First-principles data

Q: What does r²SCAN+DMFT at 600 K with a fixed double counting, paramagnetic give for AuPd2V (I4/mmm, tetragonal) (double counting: fixed, bands: r2scan, kelvin: 600)?
A: The DMFT gap in the paramagnetic phase is 0.0 eV, the largest long-lived local moment along one axis in paramagnetic DMFT is 1.28 μB and the largest equal-time local moment ⟨m_z²⟩^(1/2) from dynamical mean-field theory (DMFT) is 2.26 μB.

Q: What does PBEsol+DMFT at 600 K with a fixed double counting, paramagnetic give for Cr3Y2Si4 (Cmcm, orthorhombic) (double counting: fixed, bands: pbesol, kelvin: 600)?
A: The DMFT gap in the paramagnetic phase is 0.0 eV, the largest long-lived local moment along one axis in paramagnetic DMFT is 2.88 μB and the largest equal-time local moment ⟨m_z²⟩^(1/2) from dynamical mean-field theory (DMFT) is 3.32 μB.

Q: What does PBEsol+DMFT at 600 K with U = 1 eV, J = 0.1 eV and a fixed double counting, paramagnetic give for Ga2Rh8Ni3Mg3 (Pm-3m, cubic) (u: 1.0, j: 0.1, double counting: fixed, kelvin: 600)?
A: The DMFT gap in the paramagnetic phase is 0.0 eV, the ratio of the DMFT effective mass to the band mass is 1.10, the DMFT electronic specific heat coefficient per formula unit is 54.9 mJ/(mol K²), the largest long-lived local moment along one axis in paramagnetic DMFT is 0.20 μB and the largest equal-time local moment ⟨m_z²⟩^(1/2) from dynamical mean-field theory (DMFT) is 1.11 μB.

Q: What does r²SCAN+DMFT at 600 K with J = 0.3 eV, paramagnetic give for VTiN2 (R-3m, rhombohedral) (j: 0.3, double counting: following, bands: r2scan, kelvin: 600)?
A: The DMFT gap in the paramagnetic phase is 0.0 eV.

Q: What does PBEsol+DMFT at 600 K with a fixed double counting, paramagnetic give for Be3Mn (Pm-3m, cubic) (double counting: fixed, bands: pbesol, kelvin: 600)?
A: The DMFT gap in the paramagnetic phase is 0.0 eV, the ratio of the DMFT effective mass to the band mass is 2.54, the DMFT electronic specific heat coefficient per formula unit is 34.9 mJ/(mol K²), the largest long-lived local moment along one axis in paramagnetic DMFT is 0.89 μB and the largest equal-time local moment ⟨m_z²⟩^(1/2) from dynamical mean-field theory (DMFT) is 1.92 μB.

Q: What does r²SCAN+DMFT at 600 K with a fixed double counting, paramagnetic give for IrMnTi2 (Pm, monoclinic)?
A: The DMFT gap in the paramagnetic phase is 0.0 eV, the largest equal-time local moment ⟨m_z²⟩^(1/2) from dynamical mean-field theory (DMFT) is 2.56 μB and the long-lived local magnetic moment (DMFT) is 1.72 μB.

Q: What does PBEsol+DMFT at 600 K with a fixed double counting, paramagnetic give for ZnTi4N2 (Cmcm, orthorhombic)?
A: The DMFT gap in the paramagnetic phase is 0.0 eV, the ratio of the DMFT effective mass to the band mass is 1.18, the DMFT electronic specific heat coefficient per formula unit is 6.7 mJ/(mol K²), the largest equal-time local moment ⟨m_z²⟩^(1/2) from dynamical mean-field theory (DMFT) is 1.60 μB and the largest long-lived local moment along one axis in paramagnetic DMFT is 0.11 μB.

Task: estimate the r²SCAN+DMFT at 600 K with a fixed double counting, paramagnetic result for Cr2Ti4SiC5 (P6_3/mmc, hexagonal) (double counting: fixed, bands: r2scan, kelvin: 600).
Answer: DMFT gap in the paramagnetic phase 0.0 eV, largest long-lived local moment along one axis in paramagnetic DMFT 0.84 μB and largest equal-time local moment ⟨m_z²⟩^(1/2) from dynamical mean-field theory (DMFT) 2.06 μB

Q: What does PBEsol+DMFT at 600 K with a fixed double counting, paramagnetic give for PtFeSi2 (P2_1/m, monoclinic) (double counting: fixed, bands: pbesol, kelvin: 600)?
A: The DMFT gap in the paramagnetic phase is 0.0 eV, the ratio of the DMFT effective mass to the band mass is 2.30, the DMFT electronic specific heat coefficient per formula unit is 24.8 mJ/(mol K²), the largest long-lived local moment along one axis in paramagnetic DMFT is 0.70 μB and the largest equal-time local moment ⟨m_z²⟩^(1/2) from dynamical mean-field theory (DMFT) is 1.74 μB.

Task: estimate the PBEsol+DMFT at 600 K with a fixed double counting, paramagnetic result for Mn3Ti3C (Fd-3m, cubic) (double counting: fixed, bands: pbesol, kelvin: 600).
Answer: DMFT gap in the paramagnetic phase 0.0 eV, ratio of the DMFT effective mass to the band mass 2.26, DMFT electronic specific heat coefficient per formula unit 53.5 mJ/(mol K²), largest long-lived local moment along one axis in paramagnetic DMFT 1.45 μB and largest equal-time local moment ⟨m_z²⟩^(1/2) from dynamical mean-field theory (DMFT) 2.54 μB

Q: What does PBEsol+DMFT at 600 K with a fixed double counting, paramagnetic give for AuCr2C MAX phase (double counting: fixed, bands: pbesol, kelvin: 600)?
A: The DMFT gap in the paramagnetic phase is 0.0 eV, the ratio of the DMFT effective mass to the band mass is 1.90, the DMFT electronic specific heat coefficient per formula unit is 21.0 mJ/(mol K²), the largest long-lived local moment along one axis in paramagnetic DMFT is 0.90 μB and the largest equal-time local moment ⟨m_z²⟩^(1/2) from dynamical mean-field theory (DMFT) is 2.24 μB.

Task: estimate the PBEsol+DMFT at 600 K with a fixed double counting, paramagnetic result for Zr3Co3GaSi2 (P-62m) (double counting: fixed, bands: pbesol, kelvin: 600).
Answer: DMFT gap in the paramagnetic phase 0.0 eV, ratio of the DMFT effective mass to the band mass 1.69, DMFT electronic specific heat coefficient per formula unit 42.7 mJ/(mol K²), largest long-lived local moment along one axis in paramagnetic DMFT 0.53 μB and largest equal-time local moment ⟨m_z²⟩^(1/2) from dynamical mean-field theory (DMFT) 1.52 μB